Task: estimate the r2SCAN+rVV10 result for RbCuRhCl6 (space group C2).
Answer: E_form -1.17 eV per atom

Task: estimate the r2SCAN+rVV10 result for K2NaPaTe4 (space group P2/m, No. 10).
Answer: E_form -1.18 eV per atom

Q: What does DFT (r2SCAN) give for Ti8C3N3S2 (space group P-3m1, No. 164)?
A: The E_form is -1.51 eV per atom.

Task: estimate the r2SCAN+rVV10 result for Rb3Mg2NpS6 (space group C2/m, No. 12).
Answer: E_form -1.57 eV per atom

Q: What does DFT (r2SCAN) give for GdYO2Se (space group P3m1, No. 156)?
A: The E_form is -3.38 eV per atom.

Q: What does DFT (r2SCAN) give for BaZn2GaSi (space group I4mm)?
A: The E_form is -0.37 eV per atom.

Task: estimate the DFT (r2SCAN) result for SrLaNi4 (space group F-43m, No. 216).
Answer: E_form -0.08 eV per atom

Task: estimate the DFT (r2SCAN) result for TaAlGe (space group Fdd2, No. 43).
Answer: E_form -0.30 eV per atom